Computed values

Calculations on Hg4ZnSe5 (R3m) with r²SCAN+rVV10 yield a formation energy of -0.33 eV/atom.
With r²SCAN, from the elastic constants, we obtain for Mg3ZnO4 (Pm-3m) a longitudinal sound speed of a polycrystal of 8.62 km/s, a shear sound speed of a polycrystal of 5.15 km/s and a Debye temperature from the elastic constants of 802 K.
Calculations on the (101) surface of BiPS$_{4}$ (Ibca) with r²SCAN+rVV10 yield a surface energy of 0.24 J/m2.
Calculations on MgIn5S8 (F-43m) with r²SCAN yield a phonon-limited resistivity at 300 K along the best direction in r2SCAN, with any correction for spin-orbit coupling of 97.12 μΩ cm.
Calculations on Ta$_{5}$W$_{4}$ (I4/mmm) with r²SCAN+rVV10 yield a volume of 16.8 Å³/atom.
With r²SCAN, without spin-orbit coupling, over all directions, we obtain for PbTi2O6 (C2/m) an electron effective mass of 0.71 m_e.
Calculations on YTa$_{3}$O$_{9}$ (P2$_{1}$/m) with G0W0 from r²SCAN (with r²SCAN's spin-orbit coupling added) yield a calculated least direct gap by G0W0 with spin-orbit coupling of 4.52 eV and a calculated excess of the least direct gap over the band gap by G0W0 with spin-orbit coupling of 0.18 eV.
Calculations on the (111) surface of ScHf2Sn (P4/mmm) with r²SCAN yield a surface energy of 1.39 J/m2.
With HSE, we obtain for ordered InAs$_{0.25}$P$_{0.75}$ (Amm2) a calculated least direct gap of 1.04 eV and a calculated band gap with spin-orbit coupling of 0.98 eV.
With r²SCAN, we obtain for SrFeTeO$_{6}$ (C2) (remark: without LO-TO splitting) a highest zone-center phonon of 718 cm-1.
Calculations on CuMg$_{2}$AlSe$_{4}$ (I-4) (carriers: electrons) with PBEsol, with HSE06's band energies yield an acoustic phonons' share of the electrons' resistance, to the nearest 5% of 5 % and an electrons' density-of-states mass on HSE06's bands of 0.19 mₑ.
With r²SCANh, we obtain for Ba$_{2}$SrMoO$_{6}$ (P2$_{1}$/c) a calculated band gap of 3.45 eV.
Calculations on AgAlTe2 (I-42d) with Boltzmann equation in r²SCAN+rVV10 yield a share of the lattice thermal conductivity that is tunnelling between modes at 300 K by the Boltzmann equation in r2SCAN of 5.60 %, a ratio of the best direction's lattice thermal conductivity to the worst's at 300 K by the Boltzmann equation in r2SCAN of 1.08, a lattice thermal conductivity in its worst direction at 300 K by the Boltzmann equation in r2SCAN of 1.44 W/(m K), a mean width of the phonons, as a share of their frequency, at 300 K by the Boltzmann equation in r2SCAN of 2.71 % and a mean lattice thermal conductivity in r2SCAN with dispersion forces at 300 K of 1.51 W/(m K).
With r²SCAN+rVV10, we obtain for NiAs-type PdTe a magnetic moment of 0.00 μB/atom.
Calculations on TcSb$_{2}$ (Pnnm) with r²SCAN yield a shear modulus of 68 GPa and a Young's modulus of 171 GPa.
Calculations on MgBeTe2 (I-42d) with an optimally tuned hybrid (PBE-based) yield a tuned share of exact exchange at short range of 40.3 % and a spread of the Wannier function that it's tuned on of 2.99 Å².
With r²SCAN+rVV10, we obtain for Cd$_{3}$CrO$_{6}$ (P-1) a bulk modulus of 89 GPa.
With r²SCAN, we obtain for the (310) surface of Mo$_{2}$MnB$_{2}$ (P4/mbm) a surface energy of 3.20 J/m2.
Calculations on Sc$_{10}$In$_{3}$Te$_{3}$ (P-62m) with r²SCAN yield a magnetic moment of 0.00 μB/atom.
Calculations on CaNb2O4 (Pbcm) with r²SCAN yield a highest vibration at Γ, without the longitudinal shift of 708 cm⁻¹, a strongest Raman line between 700 and 1400 cm⁻¹ of 708 cm⁻¹, a scattering efficiency of the strongest Raman line between 700 and 1400 cm⁻¹ of 0.295 10⁻⁹ per cm and steradian, a share of the strongest Raman line between 700 and 1400 cm⁻¹ in the spectrum's area of 0.00 % and a scattering efficiency of all the Raman lines between 700 and 1400 cm⁻¹, longitudinal ones aside of 0.3 10⁻⁹ per cm and steradian.
Calculations on Ni$_{8}$Rh$_{3}$ (C2/m) with r²SCAN yield a largest atomic moment of 0.97 μB, a magnetisation of 0.84 T, a size of the spin polarisation at Fermi level of 62 % and a lead of parallel spins over the best other order of 81 meV per magnetic atom.
With an optimally tuned hybrid with spin-orbit coupling, we obtain for Sr$_{2}$Sb$_{2}$O$_{7}$ (Imma) a calculated band gap of 4.29 eV. Measurements on Sr2Sb2O7 (Imma) find a band gap of 4.0 eV (weberite).
With r²SCAN, we obtain for Mg$_{6}$TiO$_{8}$ (Fm-3m) a magnetic moment of 0.00 μB/atom.
With HSE, we obtain for Ag$_{3}$SbSe$_{2}$S$_{2}$ (C2) a formation energy of -0.20 eV/atom.
Calculations on AlB (R3m) with r²SCAN yield a spread of the superconducting gap over the Fermi surface in r2SCAN, with any correction for spin-orbit coupling of 69 %, a London penetration depth without defects of 29 nm, a coherence length without defects in r2SCAN, with any correction for spin-orbit coupling of 596 nm, a product of λ and the phonons' mean square energy in r2SCAN, with any correction for spin-orbit coupling of 823 meV² and a logarithmic mean energy of the phonons that couple in r2SCAN, with any correction for spin-orbit coupling of 28.3 meV.
Calculations on Nb$_{2}$BC (Cmcm) with r²SCAN yield a volume of 11.5 Å³/atom.
With HSEsol, we obtain for Li$_{2}$ErCuBr$_{6}$ (C2) a formation energy of -1.59 eV/atom.
Calculations on Sr$_{5}$Si$_{2}$N$_{6}$ (C2/c) with r²SCAN yield a volume of 16.6 Å³/atom.
With HSE06 with spin-orbit coupling, we obtain for Ca2Hf7O16 (R-3) a calculated band gap of 5.97 eV.
With r²SCAN+U, we obtain for CaCoGeO$_{4}$ (Pnma) (remark: without scattering by spins) a lattice thermal conductivity along a at 300 K by the Boltzmann equation in r2SCAN+U of 4.30 W/(m K), a lattice thermal conductivity along b at 300 K by the Boltzmann equation in r2SCAN+U of 6.41 W/(m K), a lattice thermal conductivity along c at 300 K by the Boltzmann equation in r2SCAN+U of 7.67 W/(m K), a lattice thermal conductivity in its best direction at 300 K by the Boltzmann equation in r2SCAN+U of 7.67 W/(m K) and a mean lattice thermal conductivity with one isotope of each element at 300 K by the Boltzmann equation in r2SCAN+U of 6.19 W/(m K).
Calculations on L12 FeNi3 (Pm-3m) with r²SCAN+DMFT at 600 K with a fixed double counting yield a resistivity's change with a tenth of the assumed scattering rate of 20 % and a paramagnet's electronic thermal conductivity at 600 K by DMFT of 18.6 W/(m K).
With HSE, we obtain for CaFeOSe (Pnma) (temperature: 300) (remark: without scattering by spins) a lattice thermal conductivity in its best direction at 300 K by the Boltzmann equation in HSE06 of 6.12 W/(m K), a mean lattice thermal conductivity with one isotope of each element at 300 K by the Boltzmann equation in HSE06 of 5.59 W/(m K), a lattice thermal conductivity along a at 300 K by the Boltzmann equation in HSE06 of 6.03 W/(m K), a lattice thermal conductivity along b at 300 K by the Boltzmann equation in HSE06 of 6.12 W/(m K) and a lattice thermal conductivity along c at 300 K by the Boltzmann equation in HSE06 of 4.42 W/(m K).